{"formula": "NaSSbSe", "sg": "P2/m", "xc": "HSE06+BSE", "median energy of the optical transitions [eV]": 3.283}
{"formula": "AlB2-type B2Zr (10-11) surface", "case": "10.8 Å slab", "xc": "r2SCAN+SOC", "density of states within about 0.2 eV of the Fermi level [states/eV per atom]": 0.256}
{"formula": "Pt3SSe9Sn2", "sg": "P3m1", "case": "neutral V_Se (site 3 of 9), 45-site supercell, all Δμ = 0 relative to the elemental phases", "xc": "HSE06+D3(BJ)", "remark": "doubtful: it includes the strain energy of another functional's geometry", "formation energy [eV]": 2.66}
{"formula": "LaRhSn2 intermetallic", "sg": "Cmcm", "case": "(001) facet, 9.2 Å slab", "xc": "OFR2", "remark": "doubtful: it includes the strain energy of another functional's geometry", "surface energy [J/m²]": 1.03}
{"formula": "Nb4AlB (niobium aluminum boride)", "sg": "P4/mcc", "xc": "LDA", "density of states within about 0.4 eV of the Fermi level [states/eV per atom]": 0.589}
{"formula": "CMn6N2 (11-20) surface", "sg": "P-31m", "case": "9.4 Å slab", "xc": "HSE06", "remark": "doubtful", "work function [eV]": 3.23}
{"formula": "ordered BaIn2.5Al1.5", "sg": "P-4m2", "xc": "r2SCAN+D3(BJ)", "density of states within about 0.4 eV of the Fermi level [states/eV per atom]": 0.270}
{"formula": "SrMgPdAg intermetallic", "sg": "R3m", "case": "Ni_Pd, 1/8 substitution", "xc": "r2SCAN+rVV10", "density of states within about 0.4 eV of the Fermi level [states/eV per atom]": 0.378}
{"formula": "Ba2ScO4 (barium scandium oxide)", "sg": "I4/mmm", "case": "(001) facet, 19.8 Å slab", "xc": "PBEsol", "surface energy [J/m²]": 0.51}
{"formula": "CaYTeSe", "sg": "R3m", "case": "(11-20) surface, 6.3 Å film", "xc": "LDA", "work function [eV]": 3.15}
{"formula": "Au2Ag12In5 intermetallic", "case": "(100)-oriented film, ca. 13 Å thick, in the ordered crystal's own setting, outermost In sites occupied by Al", "xc": "PBEsol", "work function [eV]": 4.35}
{"formula": "RuNi2Cu intermetallic", "sg": "R3m", "xc": "PBEsol", "volume [Å³ per atom]": 11.5}
{"formula": "Ti4CO", "sg": "I41md", "case": "(110) surface, 7.4 Å film", "xc": "SOGGA", "work function [eV]": 3.24}
{"formula": "Sr2Pt3Zn6 intermetallic", "case": "(10-10)-oriented film, ca. 13 Å thick, in the ordered crystal's own setting, outermost Pt sites occupied by Pd", "xc": "PBEsol", "work function [eV]": 3.21}
{"formula": "Fr2PtH4 (francium platinum hydride)", "sg": "I4/mmm", "case": "neutral V_Fr, supercell size: 28 atoms", "xc": "r2SCAN+rVV10", "net spin moment of the cell [μB]": 1, "largest spin moment on one atom [μB]": 0.104}
{"formula": "Au4In2Sb (gold indium antimonide)", "sg": "R-3m", "xc": "PET-MAD-S 1.6 (machine-learned potential)", "volume [Å³ per atom]": 22.2}